Pbcn-phase HfO2 with Ba and Mo substituting 6.25% and 6.25% of the cations, respectively, stress-free, one quasi-random Hf28Ba2Mo2O64 cell by r²SCAN+rVV10 -> mean net Bader charge of Ba 1.56 e, mean net Bader charge of Hf 2.73 e, mean net Bader charge of Mo 2.87 e, mean net Bader charge of O -1.33 e
polar orthorhombic (Pca21) Hf0.5Zr0.5O2 with Ba on 3.12% of the cation sites and compensating vacancies on 1.56% of the O sites, clamped to the polar phase's (001) plane at 0% biaxial strain, in its own lowest orientation, one quasi-random Zr16Hf15BaO63 cell by r²SCAN+rVV10 -> mean net Bader charge of Ba 1.53 e, mean net Bader charge of Hf 2.73 e, mean net Bader charge of Zr 2.68 e, mean net Bader charge of O -1.35 e